Simulation summary

compound; symmetry; system; method; result; measured
Pd (0001) surface; R-3m, no. 166; 4.5 Å thick layer; hybrid DFT (HSE06); calculated bandgap 0.00 eV; bulk Pd (phase not stated): band gap = 0 eV (a metal, no gap)
Ag1 B1 F4; Cmcm, no. 63; O(F) center (site 1 of 2), sublattice concentration 1/24; WC; "net spin magnetisation per cell 1 μB; maximum local spin moment 0.367 μB"; -
Au3 Ba8 Cu3 Zn2; Fmm2, no. 42; -; PET-OMAD-S (machine-learned potential); "Hill-averaged shear modulus GH 10.87 GPa; E_Hill 28.32 GPa; ω_max(Γ) of the simulation cell 149.6 1/cm; Poisson's ratio from the Hill-averaged bulk and shear moduli 0.302; isotropic aggregate VP 2.413 km/s; polycrystalline shear wave velocity 1.284 km/s"; -
Ge1 Ni2; P63/mmc, no. 194; Mn(Ge) center, doped with 25% manganese; DFT-PBEsol; "near-Fermi-level density of states (DOS, window half-width ≈ 0.4 eV) 0.688 states/eV per atom; electron spin polarization in an energy window around EF -0.26 %; net spin magnetisation per cell 4.4 μB; maximum local spin moment 3.185 μB"; -